compound, system, functional, remark, result
a-HfO2 with a surface OH coverage of 6.7 per nm², "reaction O-[C5H13O2Si]* + Hf(NMe2)4 → O-Hf(NMe2)3* + [C5H13O2Si]NMe2* (Hf(NMe2)4 = tetrakis(dimethylamido)hafnium) at a full inhibitor layer of trimethoxy(propyl)silane (bound by Si(nPr)(OMe)3 + H* → SiC5H13O2* + CH4O; 2.5 per nm²), less one molecule per cell,, slab cell with a surface area of 1.19 nm²", ωB97M-V//r2SCAN+rVV10, "not checked against measurements; from a constrained structure, not a true saddle; one patch of a glass that a learned potential made; the true top may be higher", transition-state energy relative to the separated reactants 0.33 eV; activation barrier relative to the adsorbed state 1.39 eV
bare W(110), "reaction [O]* + Hf(NMe2)4 → NMe2* + [O]Hf(NMe2)3 (Hf(NMe2)4 = tetrakis(dimethylamido)hafnium) at a full inhibitor layer of butanoic acid (bound by nPrCOOH → C4H7O* + O* + ½ H2; 4.0 per nm²), 1.48 nm² cell", rev-vdW-DF2//r2SCAN+rVV10, "not checked against measurements; from a constrained structure, not a true saddle; the true top may be higher", transition-state energy relative to the separated reactants 1.43 eV; activation barrier relative to the adsorbed state 2.21 eV
clean Ru(0001) surface, "reaction Ru(C6H6)(chd) → C12H13Ru* + H* (by C-H scission; Ru(C6H6)(chd) = (benzene)(1,3-cyclohexadiene)ruthenium) at a full inhibitor layer of butanethiol (bound by BuSH → C4H9S* + ½ H2; 5.7 per nm²), slab cell with a surface area of 1.57 nm²", r2SCAN+rVV10, "not checked against measurements; a surface atom is drawn up, over an unknown barrier; from a constrained structure, not a true saddle", "transition-state energy relative to the separated reactants 6.87 eV; activation barrier relative to the adsorbed state 7.43 eV; change in transition-state energy due to the inhibitor (inhibited − uninhibited, most favorable site on each) 9.99 eV"
clean Cu(111) surface, "reaction Ru(EtCp)2 → C14H17Ru* + H* (by C-H scission; Ru(EtCp)2 = bis(ethylcyclopentadienyl)ruthenium) at a full inhibitor layer of hexanethiol (bound by HexSH → C6H13S* + ½ H2; 6.1 per nm²), less one molecule per cell,, slab cell with a surface area of 1.48 nm²", r2SCAN+rVV10, "not checked against measurements; a higher saddle may lie on the way; an unconfirmed saddle; the inhibitors move aside, over an unknown barrier", "transition-state energy relative to the separated reactants 2.19 eV; activation barrier relative to the adsorbed state 2.86 eV; change in transition-state energy due to the inhibitor (inhibited − uninhibited, most favorable site on each) 2.24 eV"
amorphous Si3N4 surface with 4.3 NH2 nm⁻² and 4.3 NH nm⁻², "reaction N-H* + HfCp(NMe2)3 → N-Hf(C5H5)(NMe2)2* + HNMe2 (HfCp(NMe2)3 = (cyclopentadienyl)tris(dimethylamido)hafnium) at a full inhibitor layer of methanesulfonic acid (bound by MeSO3H + NH2* → CH3SO3* + NH3; 3.4 per nm²), slab cell with a surface area of 1.16 nm²", rev-vdW-DF2//r2SCAN+rVV10, "not checked against measurements; a spectator ligand has slipped on or left its metal; from a constrained structure, not a true saddle; its edge-sharing tetrahedra may be unusually reactive; one patch of a glass that a learned potential made; the slab has a lower form", "transition-state energy relative to the separated reactants 2.00 eV; activation barrier relative to the adsorbed state 2.71 eV; change in transition-state energy due to the inhibitor (inhibited − uninhibited, most favorable site on each) 2.30 eV"
a-SiO2 with a surface OH coverage of 4.1 per nm², "reaction O-H* + MoO2Cl2 → O-MoO2Cl* + HCl at a full inhibitor layer of acetic acid (bound by AcOH + OH* → C2H3O2* + H2O; 3.4 per nm²), less one molecule per cell,, slab cell with a surface area of 1.45 nm²", optB88-vdW//r2SCAN+rVV10, not checked against measurements; an unconfirmed saddle; one patch of a glass that a learned potential made; the slab has a lower form, transition-state energy relative to the separated reactants -0.08 eV; activation barrier relative to the adsorbed state 0.76 eV
pristine (100) surface of TiN, "reaction MoF6 → MoF5* + F* at a full inhibitor layer of acetylacetone (enol) (bound by Hacac → C5H7O2* + ½ H2; 3.4 per nm²), less one molecule per cell,, slab cell with a surface area of 1.78 nm²", rev-vdW-DF2//r2SCAN+rVV10, not checked against measurements; its electronic state is in doubt; other bonds change too, "transition-state energy relative to the separated reactants -3.09 eV; activation barrier relative to the adsorbed state 0.12 eV; change in transition-state energy due to the inhibitor (inhibited − uninhibited, most favorable site on each) 0.53 eV"
clean Mo(110) surface, "reaction Mo(CO)6 → Mo(CO)5* + CO* at a full inhibitor layer of hexafluoroacetylacetone (enol) (bound by Hhfac → C5HO2F6* + ½ H2; 2.6 per nm²), less one molecule per cell,, slab cell with a surface area of 1.54 nm²", optB88-vdW//r2SCAN+rVV10, not checked against measurements; the top may be a constrained point on the way into the layer, "transition-state energy relative to the separated reactants -0.51 eV; change in transition-state energy due to the inhibitor (inhibited − uninhibited, most favorable site on each) 3.81 eV"
hydroxylated m-ZrO2(-111) with 4.5 × 10¹⁴ bridging OH/cm², "reaction O-H* + Ru(tmm)(CO)3 → O-Ru(CO)3(tmm·H)* (Ru(tmm)(CO)3 = tricarbonyl(trimethylenemethane)ruthenium) at a full inhibitor layer of aniline (bound by aniline + OH* → C6H6N* + H2O; 2.3 per nm²), slab cell with a surface area of 1.33 nm²", r2SCAN+rVV10, "not checked against measurements; from a constrained structure, not a true saddle; the true top may be higher", "transition-state energy relative to the separated reactants 0.93 eV; activation barrier relative to the adsorbed state 1.80 eV; change in transition-state energy due to the inhibitor (inhibited − uninhibited, most favorable site on each) 0.70 eV"
hydrogenated amorphous silicon nitride (SiN:H) with 20% H (modelled as Si44N62H26), "reaction Si-H + H2 → Si-H + H2 of one molecule with one Si-H bond, at one 1.47 Å bond picked as typical, with the attacked Si bonded to 1 H and 3 N, and the leaving H to 1 Si", PBE0-D3(BJ) on r2SCAN+rVV10 geometries, "barely checked against measurements; the glass is a bond-switching model; other bonds change too; probably about 0.2 eV too low, to judge by coupled cluster on molecules", energy of the activated complex relative to the free gas and the bare glass 2.55 eV; ETS − E(lowest state of the molecule beside the bond) 2.63 eV
bare C54-TiSi2(001), "reaction [C4H9S]* + MoCl5 → Cl* + [C4H9S]MoCl4 at a full inhibitor layer of butanethiol (bound by BuSH → C4H9S* + H*; 5.1 per nm²), 1.57 nm² cell", rev-vdW-DF2//r2SCAN+rVV10, "not checked against measurements; from a constrained structure, not a true saddle; other bonds change too; the slab has a lower form", transition-state energy relative to the separated reactants 0.27 eV
amorphous Al2O3 with 7.2 OH per nm², "reaction O-H* + Hf(MeCp)2Me(OMe) → O-Hf(MeCp)2Me* + MeOH (Hf(MeCp)2Me(OMe) = methoxo(methyl)bis(methylcyclopentadienyl)hafnium), 2.22 nm² cell", r2SCAN+rVV10, this method missed its lab check on barriers; a lower path may exist; one patch of a glass that a learned potential made; the slab has a lower form, transition-state energy relative to the separated reactants -0.71 eV
amorphous Ta2O5 with 4.7 OH per nm², "reaction O-H* + AlMe2Cl → O-AlMeCl* + CH4 (first ligand exchange), 1.27 nm² cell", r2SCAN+rVV10, this method missed its lab check on barriers; one patch of a glass that a learned potential made, transition-state energy relative to the separated reactants -1.64 eV; reverse activation energy from the adsorbed products 0.70 eV
"Cu2O(100) with a bridging OH density of 5.6 nm⁻², as a model of the native oxide on Cu", "reaction [C4H9O3P]H* + HfCl4 → [C4H9O3P]HfCl3* + HCl at a full inhibitor layer of butylphosphonic acid (bound by BuPO3H2 + OH* → PC4H10O3* + H2O; 5.6 per nm²), less one molecule per cell,, slab cell with a surface area of 1.43 nm²", rev-vdW-DF2//r2SCAN+rVV10, "not checked against measurements; from a constrained structure, not a true saddle; the reference layer relaxed to a lower form", transition-state energy relative to the separated reactants 1.22 eV; activation barrier relative to the adsorbed state 1.66 eV